First-principles data

r²SCAN gives Y$_{Cd}$ in CdTe (cadmium telluride) (charge +1) an average net Bader charge of 3 tellurium atoms at a distance of 2.9 Å from the defect centre of -0.84 e, a Bader effective charge of an individual Te atom at a distance of 3.0 Å from the defect center of -0.84 e and an average net Bader charge of 11 cadmium atoms at a distance of 4.7 Å from the defect centre of 0.60 e.

ωB97M-V/C-PCM//B3LYP-D4 predicts that Si–N bond cleavage by aqueous HF$_{2}$⁻ in the silicon nitride cluster model Si(OH)$_{3}$-NHSi(NH$_{2}$)$_{3}$ (3 further explicit waters, etchant at 1 mol/L, associative path) (remark: this method missed its lab check; the change with temperature is unreliable; ωB97M-V's Si-N barriers are far below those from measured etch rates) has a base-10 logarithm of the per-bond Eyring rate in s⁻¹ at 80 °C and an etchant concentration of 1 mol L⁻¹ of 1.5.

r2SCAN+rVV10 on r2SCAN geometries predicts that the recoil ejection of HfCl from the surface of amorphous HfO$_{2}$ with 6.7 OH per nm², then with OH replaced by Cl at 6.7 per nm² (kick along the outward normal to the group HfCl as a whole, which has 2 Hf-O and 3 Hf-Cl bonds to the surface and whose Hf lies 2.37 Å below the highest atom, 1.19 nm² cell at 0 K) (remark: not checked against measurements; a learned potential made the glass) has an energy required to fully detach neutral HfCl without re-optimisation of either fragment of 18.10 eV.

rev-vdW-DF2//r2SCAN+rVV10 predicts that the etch step (*Ge)2(*GeCl)GeCl + F(g) → (*Ge)2GeClF + *GeCl• (F• breaking the Ge-Ge dimer bond) on Ge(100)-(2×1) passivated with one Cl per dimer atom (two per dimer) (1.28 nm² cell) (remark: not checked against measurements) has a reaction energy with the separated reactants as the zero of energy of -3.21 eV and an energy of reaction at the most stable site found, referenced to the separated reactants of -3.47 eV.

HSE06 predicts that interstitial-type H defect near the boundary of non-crystalline La$_{2}$O$_{3}$ on non-crystalline SiO$_{2}$ (1.6 Å into the amorphous La2O3 from interface 2, bonded to 1 La + 1 O at charge +1, bonded to 3 La at charge -1) (remark: one site in one model; a metastable level; the H stays a proton, with its electrons on the stack's own atoms; this method missed its lab check) has a trap energy E$_{T}$ − E$_{V}$ for the +1/0 transition, with respect to the a-La$_{2}$O$_{3}$ valence band of 4.17 eV, an energy from the +1/0 transition level up to the amorphous La$_{2}$O$_{3}$ CBM of 0.55 eV, a trap energy E$_{T}$ − E$_{V}$ for the +1/0 transition, with respect to the a-SiO$_{2}$ valence band of 6.31 eV, an energy from the +1/0 transition level up to the amorphous SiO$_{2}$ CBM of 1.16 eV, a trap energy E$_{T}$ − E$_{V}$ for the 0/-1 transition, with respect to the a-La$_{2}$O$_{3}$ valence band of 2.27 eV and an energy from the 0/-1 transition level up to the amorphous La$_{2}$O$_{3}$ CBM of 2.46 eV.

r2SCAN molecular dynamics predicts that one impact of a neutral 15 eV Ar atom on H-Si(100)(2×1) with one Si-H bond on each dimer atom (incident along the normal, on a line that passes 1.92 Å from Si 1.2 Å below the top and 0.14 Å from Si 2.5 Å below the top, slab at 0 K, depths below the host's highest atom, negative above it) (remark: one trajectory, not a mean) has a total kinetic energy of the slab atoms after 1.3 fs of 0.00 eV, a total kinetic energy of the slab atoms after 8.9 fs of 0.00 eV, a total kinetic energy of the slab atoms after 16.6 fs of 0.01 eV, a total kinetic energy of the slab atoms after 24.3 fs of 0.01 eV, a total kinetic energy of the slab atoms after 32.4 fs of 0.09 eV and a total kinetic energy of the slab atoms after 41.7 fs of 0.88 eV.

HSE06 gives In on P's site near the interface of Al2O3 on In-terminated InP(001) (4.7 Å into the InP from interface 2, the lower cation-terminated (001) face of InP against Al2O3, at a site bonded to 4 In) (remark: one site in one model; this method missed its lab check) an isotropic 115In hyperfine parameter at the most spin-polarized atom in charge state +1 of -153.4 MHz.

HISS predicts that Ti$_{Zn}$ in zinc blende ZnS (net spin 1 μB at charge +1 and 2 μB at charge 0) (remark: this method missed its lab check) has an E(+/0) - E$_{VBM}$ of 1.94 eV and an E$_{CBM}$ - E(+/0) of 1.99 eV.